{"formula": "BaMg4In8", "sg": "#12", "xc": "PBEsol", "cell parameter a [Å]": 11.89, "unit-cell parameter b [Å]": 10.30, "cell parameter along the c axis [Å]": 6.180}
{"formula": "Cd15BiSe16", "sg": "#217", "xc": "r2SCAN", "cell parameter a [Å]": 12.38}